First-principles data

PBE predicts that low-temperature Mn4Al11 has a density ρ of 4.06 g/cm³, an energy relative to competing phases of -35 meV atom⁻¹ and a cohesive energy of 3.82 eV per atom.

r2SCAN gives 1H-CaAlSi (P-6m2, hexagonal) a density ρ of 2.36 g/cm³, an energy relative to competing phases of -3 meV atom⁻¹, a cohesive energy of 3.89 eV per atom and a DOS at the Fermi level of 0.32 per eV per atom.

r2SCAN+rVV10 gives GaGeTe (R-3m, rhombohedral) a density ρ of 5.40 g/cm³, an energy relative to competing phases of -3 meV atom⁻¹ and a cohesive energy of 3.48 eV per atom. When it is measured, the density is 5.46 g/cm³ (rhombohedral, calculated from lattice parameters, X-ray).

r2SCAN gives SrLaNi2As2 (P63/mmc, hexagonal) a density ρ of 6.48 g/cm³, an energy relative to competing phases of 21 meV atom⁻¹, a cohesive energy of 4.50 eV per atom and a DOS at the Fermi level of 0.33 per eV per atom.

r2SCAN+rVV10 gives NbI4 (P-1, triclinic) (nonmagnetic calculation) a density ρ of 5.48 g/cm³ and a cohesive energy of 3.06 eV per atom. In the lab, NbI4 (α, Cmc21) shows a density of 5.64 g/cm³ (X-ray density).

r2SCAN+rVV10 predicts that KPbNbTcO6 (Ima2, orthorhombic) has a density ρ of 6.12 g/cm³, an energy relative to competing phases of 111 meV atom⁻¹, a cohesive energy of 5.55 eV per atom and a DOS at the Fermi level of 0.22 per eV per atom.

r2SCAN+rVV10 predicts that Ca2FeIrO6 double perovskite has a density ρ of 6.29 g/cm³, an energy relative to competing phases of 6 meV atom⁻¹ and a cohesive energy of 5.55 eV per atom.

r2SCAN gives LiV3Zn2B4 (Pmmm, orthorhombic) a density ρ of 5.49 g/cm³, an energy relative to competing phases of 120 meV atom⁻¹, a cohesive energy of 4.88 eV per atom and a DOS at the Fermi level of 0.42 per eV per atom.

r2SCAN gives LiBO2 (P21, monoclinic) a density ρ of 2.20 g/cm³, an energy relative to competing phases of 21 meV atom⁻¹ and a cohesive energy of 5.90 eV per atom. When LiBO2 (phase not stated) is measured, the density is 2.18 g/cm³ (298 K, monoclinic).

r2SCAN+U gives MnSnO4 (I41md, tetragonal) a density ρ of 6.15 g/cm³.

PBE+U gives NiMnAc2O6 (R-3, rhombohedral) a density ρ of 8.77 g/cm³.

PBE gives Ti2TaNb (Fm-3m, cubic) a density ρ of 8.77 g/cm³, an energy relative to competing phases of 100 meV atom⁻¹, a cohesive energy of 6.32 eV per atom and a DOS at the Fermi level of 2.15 per eV per atom.